| Crystal | System | Theory | Remark | H-Cl distance at the transition state (a bond that the reaction forms) [Å] | Si-O distance at the transition state (a bond that the reaction forms) [Å] | O-H distance at the transition state (a bond that the reaction breaks) [Å] | Si-Cl distance at the transition state (a bond that the reaction breaks) [Å] | Lower bound on the transition state's imaginary frequency [cm-1] |
|---|---|---|---|---|---|---|---|---|
| a-SiO₂ with 4.1 OH/nm² | reaction O-Si(nPr)Cl2* + H2O → O-Si(nPr)Cl(OH)* + HCl (co-reactant's ligand exchange; following O-H* + Si(nPr)Cl3 → O-Si(nPr)Cl2* + HCl; the grafted Si is bonded to one O of the surface), cell cross-section 1.45 nm² parallel to the surface | r2SCAN+rVV10 | one patch of a glass that a learned potential made | 2.32 | 1.97 | 0.97 | 2.24 | 44 |